{"formula": "Ca-Zn-Al compound Ca2ZnAl", "sg": "Fm-3m", "xc": "r2SCAN", "reflectance (450 nm) [%]": 64, "reflectance (550 nm) [%]": 56, "reflectance (633 nm) [%]": 45, "reflectance (650 nm) [%]": 45}
{"formula": "Cu2HgGeSeS3", "sg": "Cm", "xc": "r2SCAN", "electron density of states mass [m_e]": 0.077, "effective density of conduction states at 300 K [per cm³]": 5.4e+17, "distance to the next conduction band [eV]": 1.98, "hole mass [m_e]": 0.83, "hole density of states mass [m_e]": 1.6, "effective density of valence states at 300 K [per cm³]": 5e+19}
{"formula": "C18H18S4", "sg": "P21/c", "xc": "r2SCAN+rVV10 shifted to the HSE06 gap", "onset of direct absorption at 1 per μm [eV]": 2.96, "theoretical onset above band gap [eV]": 0.04, "onset of direct absorption at 10 per μm [eV]": 3.59, "direct absorption at 589 nm [per μm]": 0.00, "efficiency of an ideal solar cell 0.5 μm thick by direct absorption [%]": 4.9}
{"formula": "C6H3F3", "sg": "C2/c", "xc": "r2SCAN+rVV10", "electrons per atom (filled shells, C 2p)": 2.6, "band centre from the valence band top (filled shells, C 2p) [eV]": -4.75, "electrons per atom (filled shells, H 1s)": 0.7, "band centre from the valence band top (filled shells, H 1s) [eV]": -5.43, "electrons per atom (filled shells, F 2p)": 5.3, "band centre from the valence band top (filled shells, F 2p) [eV]": -5.80}
{"formula": "thulium osmium boride (Tm2OsB6)", "sg": "Pbam", "xc": "r2SCAN", "states at the Fermi level per eV per atom of its element (Tm 5d)": 0.15, "states at the Fermi level per eV per atom of its element (Os 5d)": 0.10, "states at the Fermi level per eV per atom of its element (B 2p)": 0.029}
{"formula": "Tm-Mn compound Tm6Mn23", "sg": "Fm-3m", "xc": "r2SCAN", "electrons outside the atoms per formula unit": 0.04}
{"formula": "CsLa(CO3)2", "sg": "C2/c", "xc": "r2SCAN", "mean electron effective mass [electron masses]": 2.70}
{"formula": "C14H20O4", "sg": "P-1", "xc": "r2SCAN+rVV10", "bulk over shear modulus": 2.20, "longitudinal sound speed [km/s]": 4.27, "transverse sound speed [km/s]": 2.27, "mean sound speed [km/s]": 2.54, "Debye temperature [K]": 388, "minimum lattice thermal conductivity [W/(m K)]": 1.3}
{"formula": "cerium scandium silicide (Ce2Sc3Si4)", "sg": "Pnma", "xc": "r2SCAN", "states at the Fermi level per eV per atom of its element (Ce 5d)": 0.79, "states at the Fermi level per eV per atom of its element (Ce 4f)": 1.40, "states at the Fermi level per eV per atom of its element (Sc 3d)": 0.98, "states at the Fermi level per eV per atom of its element (Si 3p)": 0.16}
{"formula": "CoAl2Cr3S8", "sg": "R3m", "xc": "HSE06", "theoretical least direct gap [eV]": 1.44}
{"formula": "ordered Mg0.5Zn0.5S", "sg": "Cm", "xc": "r2SCAN shifted to the HSE06 gap", "onset of direct absorption at 1 per μm [eV]": 3.89, "theoretical onset above band gap [eV]": 0.03, "onset of direct absorption at 10 per μm [eV]": 4.78, "direct absorption at 589 nm [per μm]": 0.00, "efficiency of an ideal solar cell 0.5 μm thick by direct absorption [%]": 0.1}
{"formula": "strontium copper germanide (Sr2Cu3Ge5)", "sg": "Ibam", "xc": "r2SCAN", "reflectance (450 nm) [%]": 51, "reflectance (550 nm) [%]": 52, "reflectance (633 nm) [%]": 52, "reflectance (650 nm) [%]": 53}
{"formula": "La-Mg-Co compound La3MgCo", "sg": "C2/m", "xc": "r2SCAN", "net magnetic moment [μB per atom]": 0.00}
{"formula": "elpasolite Cs2LiGdBr6", "xc": "r2SCAN+rVV10", "mean Bader charge (Cs) [e]": 0.86, "mean Bader charge (Li) [e]": 0.91, "mean Bader charge (Gd) [e]": 1.99, "mean Bader charge (Br) [e]": -0.77}
{"formula": "Ag5ZnGa2", "sg": "Immm", "xc": "r2SCAN", "absorption of a small sphere in water (400 to 700 nm) [μm²/μm³]": 13, "absorption of a small sphere in water (700 to 1350 nm) [μm²/μm³]": 2.4}
{"formula": "LiTl3Te2", "sg": "Ibam", "xc": "r2SCAN+rVV10", "nearest neighbours (Li–Te) [Å]": 2.87, "nearest neighbours (Tl–Te) [Å]": 3.17}